transition-state theory on r2SCAN+rVV10 run on isolated Cu adatom at an Ni-alloyed A-type step edge on Cu(111) (Ni in alternate edge sites) (remark: this method missed its lab check on barriers; the added element's arrangement is assumed) finished: rate per path of descending the step by a hop (25 °C) = 800 s⁻¹, rate per path of descending the step by a hop (100 °C) = 63000 s⁻¹, rate per path of descending the step by a hop (250 °C) = 9e+06 s⁻¹, rate per path of descending the step by a hop (400 °C) = 1.4e+08 s⁻¹
rev-vdW-DF2//r2SCAN+rVV10 run on clean Si(111)-2×2 with adatoms, reaction NH3(g) → NH2* + H* (dissociative adsorption; NH2 goes to the Si adatom and H to the Si rest atom) at an adatom and the nearest rest atom (bare Si and bare Si), 1.54 nm² cell (remark: r2SCAN+rVV10 missed its lab check on barriers; a spin crossing wasn't calculated; the surface has already gained unpaired spins) finished: activation barrier (from the adsorbed state) = 0.51 eV
DD-RSH-CAM run on alpha-Ga₂O₃, point defect Naᵢ finished: distance from the Na atom to its nearest neighbour, O (charge +1) = 2.10 Å
RPBE//rev-vdW-DF2 run on CH₃NCCH₂ on the mixed aluminum/scandium-terminated Al₃Sc (111) surface (remark: the same calculation in rev-vdW-DF2 missed its lab check on binding energies) finished: harmonic free energy of adsorption at 10 Pa (200 °C) = 0.05 eV, harmonic free energy of adsorption at 10 Pa (300 °C) = 0.34 eV, harmonic free energy of adsorption at 10 Pa (400 °C) = 0.63 eV
GGA-PBEsol run on BaNi₂Ge₂ (I4/mmm, tetragonal), r2SCAN structure finished: product ρλ of resistivity and mean free path (constant mean free path, along a) = 10.4 ×10⁻¹⁶ Ω m², product ρλ of resistivity and mean free path (constant mean free path, along c) = 26.8 ×10⁻¹⁶ Ω m², product ρλ of resistivity and mean free path (constant mean free path, from the conductivity's mean over directions) = 13.1 ×10⁻¹⁶ Ω m²
r2SCAN ΔSCF on r2SCAN+rVV10 geometries run on O(2×1)/Mo(110) with threefold-hollow adsorption at θ_O = 0.5, C atom (in CH3In; bonded to 3 H and In) of reacted InMe3 (split into CH3In (on Mo) and 2 × CH3 (on Mo)), coverage 0.89 per nm² (remark: not checked against measurements; other products may be lower) finished: core-level C 1s binding-energy shift (relative to C bonded to 3 H and In in gaseous InMe3, after adding the adsorbate-free surface's work function) = -0.20 eV, initial-state part of the C 1s shift (relative to C bonded to 3 H and In in gaseous InMe3, after adding the adsorbate-free surface's work function) = 1.83 eV, final-state (screening) part of the C 1s shift (relative to C bonded to 3 H and In in gaseous InMe3, after adding the adsorbate-free surface's work function) = -2.03 eV
RPBE//rev-vdW-DF2 run on the reaction CH2C* → CHC* + H* on Si-terminated MnP-type RhSi(011) (axes b < a < c) (remark: not checked against measurements) finished: reaction energy (each species adsorbed separately) = 0.31 eV
DLPNO-CCSD(T)/CBS//B3LYP-D4 plus ωB97M-V/SMD solvation run on the aqueous reaction NH2OH + Si(OH)(SiH3)3 → Si(OH)(ONH2)(SiH3)2 + SiH4, undissociated molecules at 1 mol/L in pure water, no explicit solvent (remark: checked against only a few measurements) finished: Gibbs energy of reaction at 25 °C = -87.1 kJ/mol
HSE06 on r2SCAN geometries run on amorphous In-Ga-Zn oxide (In:Ga:Zn = 1:3:2), O atom (bonded to 1 In, 1 Ga and 1 Zn; 3.49 Å from the defect) at interstitial H (charge -1; as a hydroxyl; nearest metals Ga at 2.4 Å, Zn at 2.5 Å, Zn at 2.5 Å, Zn at 2.7 Å and Ga at 2.7 Å) (remark: such values missed their lab check; a learned potential made the glass; metals trap two of the electrons, and in HSE06 such forms are almost never as stable as charge +1; includes a lasting rearrangement of the glass) finished: quadrupole coupling C_Q of ¹⁷O = 3.05 MHz
rev-vdW-DF2 run on SiHMe3 adsorbed on bare NiSi(010), in the setting Pnma, whose b is the shortest axis, coverage 0.89 per nm², intact (remark: the thin slab distorts; the surface is metastable, as it has a lower form) finished: shortest bond from adsorbate H to surface Ni = 1.67 Å
transition-state theory on r2SCAN+rVV10 run on NH-functionalized TiN(111) with all sites of the next N plane taken by NH, reaction N-H* + RuO4 → N-RuO3(OH)*, 0.93 nm² cell, gas at 10 Pa (remark: this method missed its lab check on sticking probabilities; a structure isn't fully relaxed; includes a rearrangement of the surface) finished: Arrhenius activation energy of the reaction from the adsorbed state (250 °C) = 0.57 eV, log10 of the prefactor of the reaction from the adsorbed state in s⁻¹ (250 °C) = 12.2, log10 of the rate constant of the reaction from the adsorbed state in s⁻¹ (250 °C) = 6.7, log10 of the forward rate per site in s⁻¹, ignoring the reverse reaction (250 °C) = 4.3
ωB97M-V/SMD//B3LYP-D4 run on first transition state in the aqueous cleavage of the Si-N bond of Si(NHSiH3)(NH2)2-NHSiH3 (a cluster model of silicon nitride) by HF with H3O⁺, 3 further explicit waters, etchant at 1 mol/L, its parts already together, associative path; at this point: Si-F forms finished: Si-N Wiberg bond order (bond to the leaving group) = 0.83, intrinsic atomic orbital charge on the central Si = 1.78 e, intrinsic atomic orbital charge on the leaving N = -1.19 e, Si-F Wiberg bond order (forming bond) = 0.11
HSE run on ordered Sc₀.₁₂₅Al₀.₈₇₅N (Cm, monoclinic), point defect Cᵢ, an ordered alloy finished: distance from the C atom to its nearest neighbour, N (charge -2) = 1.49 Å
ωB97X-D3(BJ) run on gaseous TaCl4I, name: tetrachloroiodotantalum finished: Hirshfeld charge on the Ta atom = 0.54 e, least positive Hirshfeld charge on one Cl atom = -0.15 e, most positive Hirshfeld charge on one Cl atom = -0.10 e, Hirshfeld charge on the I atom = -0.04 e
ωB97M-V/C-PCM//B3LYP-D4 run on the aqueous cleavage of the Si-C bond of SiF3-CH3 (a cluster model of a low-k organosilicate) by acid hydrolysis with H3O⁺, 4 further explicit waters, etchant at 1 mol/L, associative path (remark: this method missed its lab check; probably too high, as the hydronium must stay beside the bond) finished: Gibbs energy of the reactant complex relative to the separated reactants (25 °C) = 36.9 kJ/mol, Gibbs energy of the first transition state relative to the separated reactants (Si-O forms and H transfer, 25 °C) = 96.8 kJ/mol, Gibbs energy of the intermediate relative to the separated reactants (adduct, 25 °C) = 95.7 kJ/mol, Gibbs energy of the second transition state relative to the separated reactants (Si-O forms, Si-C breaks and H transfer, 25 °C) = 183.5 kJ/mol, Gibbs energy of the product complex relative to the separated reactants (25 °C) = -31.4 kJ/mol
harmonic transition-state theory on optB88-vdW//rev-vdW-DF2 run on reaction HCOOH* → HCO* + OH* on Ru(10-15) precovered with 0.6 cymene per nm², 1.69 nm² cell, cymene: p-cymene (remark: the same calculation in rev-vdW-DF2 missed its lab check on clean surfaces' barriers; an adsorbed state may be short-lived; the search may have missed a lower arrangement of the layer) finished: log10 of the forward rate constant in s⁻¹ (200 °C) = 9.5, log10 of the forward rate constant in s⁻¹ (300 °C) = 10.2, log10 of the forward rate constant in s⁻¹ (400 °C) = 10.7
r2SCAN with HSE06 band edges run on B₄C (Cm, monoclinic), point defect As(C), on the 2a site with 6 B neighbours at a mean 1.74 Å, with the pure elements as reservoirs (remark: not converged with the cell's size; not checked against measurements) finished: formation energy with Fermi level in mid gap = 3.02 eV, most stable charge with Fermi level in mid gap = 1 e
HSE run on nitrogen vacancy near the Al₂O₃/GaN(0001) interface, 0.9 Å into the GaN from interface 2, the N face, (000-1), of GaN against Al2O3, total charge +2, reaction: H in the N vacancy → the vacancy + H on a nearby anion (remark: one path at one site in one model; not checked against measurements) finished: forward barrier = 1.99 eV
GGA-PBEsol run on wurtzite Al0.83Sc0.17N with O on 6.25% of the anion sites and compensating vacancies on 2.08% of the cation sites, stress-free, one quasi-random Al39Sc8N45O3 cell (remark: the same calculation in r2SCAN+rVV10 missed its lab check) finished: optical permittivity perpendicular to c = 4.84, optical permittivity along c = 5.14
B2GP-PLYP-D3(BJ)//ωB97X-D3(BJ) run on gaseous Hf(NEt2)4, name: tetrakis(diethylamido)hafnium (remark: not checked against measurements) finished: vertical ionization energy = 7.15 eV, adiabatic ionization energy = 6.71 eV
LAK with a full core hole on r2SCAN geometries run on amorphous InGaZnO4 of low density (4.75 g/cm³), O atom (neighbours Ga at 1.82 Å (which has 4 O), In at 2.10 Å (4 O), In at 2.23 Å (5 O); 3.16 Å from the defect) at an O vacancy (charge +2; the missing O was bonded to 1 In and 2 Zn; nearest metals In at 2.3 Å, Zn at 2.5 Å, Zn at 2.8 Å, Ga at 3.2 Å and Ga at 3.4 Å), 1 eV broadening, energy scale calibrated to ZnO's measured peak (remark: such values missed their lab check; a learned potential made the glass) finished: onset of the O K-edge absorption (where the cross-section reaches 0.25 Mb) = 530.32 eV, centroid of the O K-edge absorption (over 528 to 548 eV) = 538.12 eV, peak energy of the O K-edge absorption (1st of 6 peaks) = 530.6 eV, peak energy of the O K-edge absorption (2nd of 6 peaks) = 532.3 eV, peak energy of the O K-edge absorption (3rd of 6 peaks) = 533.8 eV, peak energy of the O K-edge absorption (4th of 6 peaks) = 538.2 eV
PBEsol ΔSCF on r2SCAN+rVV10 geometries run on α-cristobalite SiO₂(101) slab with single (Q3) silanols at a coverage of 4.9 nm⁻², O atom (in C5H14InO; bonded to H, C and In; accepting an H bond from O, donating an H bond to O) of reacted InMe2(OiPr) (turned into C5H14InO (with H from the slab, on O)), coverage 0.61 per nm² (remark: its lab check passed, but had no case like this; other products may be lower) finished: core-level O 1s binding energy (from the vacuum level of the adsorbate-free surface, calibrated to one measured line) = 538.91 eV, core-level O 1s binding-energy shift (relative to the substrate's own line) = 0.97 eV
transition-state theory on optB88-vdW//r2SCAN+rVV10 run on pristine W(110), reaction MeSO3H → O3SMe* + H* (by O-H scission; MeSO3H = methanesulfonic acid), 1.13 nm² cell, gas at 10 Pa (remark: r2SCAN+rVV10 missed its lab check on sticking probabilities; a lower, reacted state exists; an upper limit; no saddle was found) finished: log10 of the net rate per site in s⁻¹, ignoring competing reactions (150 °C) = 4.4, log10 of the net rate per site in s⁻¹, ignoring competing reactions (250 °C) = 4.4, log10 of the net rate per site in s⁻¹, ignoring competing reactions (350 °C) = 4.3, log10 of the net rate per site in s⁻¹, ignoring competing reactions (450 °C) = 4.3
ωB97X-D3(BJ) run on gaseous RuBr2(CO)4, name: dibromotetracarbonylruthenium finished: zero-point energy = 0.994 eV
HSE run on 4H-SiC, point defect Siᵢ, 4H polytype, charge -1, spin 1/2, about C1 symmetry, nucleus: Si with 4 C at 1.88 to 1.92 Å, 2.91 Å from the atom with the most spin (remark: this charge is never the stable one; the isotropic part lacks core polarization) finished: principal ²⁹Si hyperfine value (smallest in size) = -2.01 MHz, principal ²⁹Si hyperfine value (middle in size) = -2.27 MHz, principal ²⁹Si hyperfine value (largest in size) = -5.83 MHz
transition-state theory on r2SCAN+rVV10 run on amorphous SiC:H with a hydrogen content of 42 at.% (simulation cell Si₄₀C₄₄H₆₀), reaction Si-H + H2O → Si-OH + H2 of one molecule with one Si-H bond, at one 1.49 Å bond picked for a low product, with the attacked Si bonded to 1 H and 3 C, and the leaving H to 1 Si (remark: not checked against measurements; the glass is a bond-switching model; may be several orders of magnitude too high; no tunnelling or back reaction) finished: log10 of the rate constant in s⁻¹ (once the molecule is beside the bond, 25 °C) = -18.6, log10 of the rate per bond in s⁻¹ (in equilibrium with the gas at 1 bar, 25 °C) = -19.3
HSE run on polar orthorhombic Hf₀.₅Zr₀.₅O₂ whose cation sites are 6.25% Y and 6.25% Sc, with 3.12% of the O sites vacant to compensate, stress-free, one quasi-random Hf14Zr14Y2Sc2O62 cell (remark: not checked against measurements; the polar phase is strongly distorted) finished: Hill bulk modulus = 176 GPa, Hill shear modulus = 79 GPa
PBE0-D3(BJ)/SMD//B3LYP-D4 run on hydrolytic scission of the Si–N linkage of SiF₃-N(SiH₃)₂, a molecular model of silicon nitride, facilitated by F⁻ in aqueous medium, 3 further explicit waters, etchant at 1 mol/L, associative path (remark: this method missed its lab check; no saddle was found, so a constrained structure stands in for it; in ωB97M-V/SMD it lies below a neighboring minimum, so is no barrier from that side) finished: Gibbs energy of the first transition state relative to the separated reactants (Si-F forms, 25 °C) = 29.7 kJ/mol
rev-vdW-DF2 run on *BHCl₂ → *BCl₂ + *H over Rh(111) finished: B-H distance in the transition state (breaking bond) = 1.82 Å, magnitude of the transition state's imaginary frequency (rigid slab) = 346 cm-1, net Bader charge on the adsorbate in the transition state = -0.13 e, zero-point correction to the forward barrier = -0.06 eV
r²SCAN run on amorphous InGaO_x (In/Ga = 1/1), O atom (bonded to 2 In and 1 Ga at 1.80 to 2.22 Å), defect-free, quenched sample 4 (remark: such values missed their lab check; a learned potential made the glass) finished: quadrupole coupling C_Q of ¹⁷O = 4.74 MHz, field-gradient asymmetry η = 0.81
scalar-relativistic PBE0 run on free pair of neutral tantalum and thallium atoms, lowest electronic state found, relative to the separate atoms (remark: not checked against measurements; lacks spin-orbit coupling, which matters here) finished: interaction energy (2 Å apart) = 4.541 eV, interaction energy (2.2 Å apart) = 0.974 eV, interaction energy (2.4 Å apart) = -0.725 eV, interaction energy (2.6 Å apart) = -1.471 eV
binary-encounter-Bethe (BEB) theory on Hartree-Fock orbitals with an ωB97M-V threshold run on gaseous Mo(NtBu)2H2, name: bis(tert-butylimido)dihydridomolybdenum (remark: not checked against measurements; Hartree-Fock's electronic state may differ from DFT's) finished: electron-impact ionization rate coefficient (Maxwellian electrons, kT = 2 eV) = 5.6e-16 m³/s, electron-impact ionization rate coefficient (Maxwellian electrons, kT = 3 eV) = 4.8e-15 m³/s, electron-impact ionization rate coefficient (Maxwellian electrons, kT = 5 eV) = 3.4e-14 m³/s, electron-impact ionization rate coefficient (Maxwellian electrons, kT = 10 eV) = 1.9e-13 m³/s